zinc diarsenide (ZnAs2) (No. 96) by r²SCAN -> shear modulus 35.7 GPa, Young's modulus 89.8 GPa, Poisson ratio 0.26, density 5.11 g/cm³, hydrostatic bulk modulus 61.4 GPa, universal anisotropy index 0.25 [lab value: ZnAs2 (P21/c): bulk modulus = 56 GPa; ZnAs2 (orthorhombic): density = 5.08 g/cm³]
Y3Sb2As (No. 164) by r2SCAN+rVV10 -> band centre from the Fermi level (filled shells, As 4s) -10.65 eV, electrons per atom (filled shells, As 4p) 4.0, band centre from the Fermi level (filled shells, As 4p) -2.58 eV
NaNO (No. 14) by HSE06 -> theoretical least direct gap 5.00 eV, theoretical band gap with spin-orbit coupling 4.90 eV
HfTiMn2 (Fm-3m) by r²SCAN -> interband ε2 (3 eV) 13, interband ε2 (5 eV) 12
CuScGe (No. 62) by r²SCAN -> states at the Fermi level 0.20 per eV per atom
LaHPo (No. 187) by r2SCAN shifted to the HSE06 gap -> refractive index at long wavelengths 2.98, electronic permittivity 8.87, refractive index at 589 nm 3.37, birefringence at long wavelengths 0.177, birefringence at 589 nm 0.201, onset of direct absorption at 1 per μm 2.54 eV
Ru5Si3 (No. 8) by r²SCAN -> volume 13.2 Å³ per atom
IrPbK3O6 (No. 167) by r²SCAN -> gap slope with pressure -11.2 meV/GPa, theoretical gap slope with log volume 0.53 eV, theoretical least direct gap slope with log volume 0.42 eV, log moment slope with log volume 0.22, hydrostatic bulk modulus 47.0 GPa
MnMgTl2Cl6 (No. 14) by r2SCAN+U+rVV10 -> nearest neighbours (Mg–Cl) 2.49 Å, nearest neighbours (Mn–Cl) 2.52 Å, nearest neighbours (Tl–Cl) 3.23 Å
NiCu2O4 (No. 15) by r2SCAN+U -> shear modulus 65.0 GPa, Young's modulus 170 GPa, Poisson ratio 0.31, density 6.11 g/cm³, hydrostatic bulk modulus 146 GPa, universal anisotropy index 0.92
EuSrBr2F2 (No. 99) by r2SCAN+rVV10 -> formation energy -3.38 eV per atom
PrCaKBr6 (No. 163) by r2SCAN+rVV10 -> electron mass (in the ab plane) 3.5 m_e, electron mass (along c) 11 m_e
CaTlGeBr5 (No. 15) by r2SCAN+rVV10 -> volume 34.2 Å³ per atom
Pt2PdIrBa8 (No. 65) by r²SCAN -> reflectance (450 nm) 30 %, reflectance (550 nm) 37 %, reflectance (633 nm) 47 %, reflectance (650 nm) 50 %
AcHI2 (R3m) by r2SCAN+rVV10 -> electron density of states mass 0.76 m_e, effective density of conduction states at 300 K 1.7e+19 per cm³, distance to the next conduction band 0.42 eV, hole mass 2.0 m_e, hole density of states mass 3.8 m_e, effective density of valence states at 300 K 1.9e+20 per cm³
RuCoSrAs2 (No. 119) by r²SCAN -> interband ε2 (3 eV) 7.0, interband ε2 (5 eV) 8.5
rhombohedral Gd2Fe17 (R-3m) by r²SCAN (remark: metallic, and in good metals electrons carry most of the heat) -> bulk over shear modulus 1.85, longitudinal sound speed 5.40 km/s, transverse sound speed 3.03 km/s, mean sound speed 3.37 km/s, Debye temperature 418 K, minimum lattice thermal conductivity 1.1 W/(m K)
FeAgCl3 (No. 12) by r2SCAN+U+rVV10 -> nearest neighbours (Fe–Cl) 2.38 Å, nearest neighbours (Ag–Cl) 2.55 Å
TiCrSbO6 (No. 102) by r2SCAN+U -> mean Bader charge (Cr) 1.94 e, mean Bader charge (Ti) 2.44 e, mean Bader charge (Sb) 3.11 e, mean Bader charge (O) -1.25 e
SnAu5Ca2 (No. 107) by r²SCAN -> unscreened plasma energy of free electrons 5.21 eV, least unscreened plasma energy over polarisations 4.09 eV, lowest plasmon 10.56 eV, plasmonic quality −ε1/ε2 at 633 nm 0.83, sunlight absorbed by an opaque piece 28 %, daylight through a 10 nm film 29 %
HfK2Se3 (No. 12) by r2SCAN+rVV10 -> formation energy -1.57 eV per atom
RhLaCa2 (No. 63) by r²SCAN -> elastic constant (C11) 71.5 GPa, elastic constant (C12) 18.1 GPa, elastic constant (C13) 20.7 GPa, elastic constant (C22) 40.5 GPa, elastic constant (C23) 11.9 GPa, elastic constant (C33) 45.7 GPa
SnGa2In9 (No. 123) by r²SCAN -> interband ε2 (3 eV) 5.0, interband ε2 (5 eV) 1.0
NiAg6F8 (No. 148) by HSE06 -> theoretical band gap 2.14 eV